Computed values

Ag2TcI6 (R-3), sheet, 2 layers by LDA → work function 5.61 eV
Ru2Co5, (0001)-oriented slab, roughly 14 Å in thickness, corresponding to a {111} face of the cubic parent by HSE → theoretical band gap 0.00 eV